{"formula": "clean amorphous Al2O3", "case": "C atom (bonded to 3 H and N; one of 2 alike) of intact adsorbed SiMe3(NMe2), coverage 0.90 per nm²", "xc": "PBEsol ΔSCF on r²SCAN+rVV10 geometries", "remark": "its lab check passed, but had no case like this; one small patch, and a learned potential made the glass; at best metastable, as a reacted form is lower", "binding energy Eb of the carbon 1s level with respect to the vacuum level of the surface without adsorbates (calibrated to one measured line) [eV]": 291.68}
{"formula": "α-cristobalite SiO2 (101) with silanol number αOH = 4.9 nm⁻² (single silanols)", "case": "C atom (in C4H10GaO3; bonded to 2 H, O and C) of the adsorbed product of the step O-GaEt2* + O3 → O-GaEt(OOOEt)* (earlier: GaEt3 binds at O-H and loses Et as C2H6), coverage 0.61 per nm²", "xc": "r²SCAN ΔSCF on r²SCAN+rVV10 geometries", "remark": "its lab check passed, but had no case like this; the product may have lower forms", "binding energy Eb of the carbon 1s level with respect to the vacuum level of the surface without adsorbates (calibrated to one measured line) [eV]": 291.38}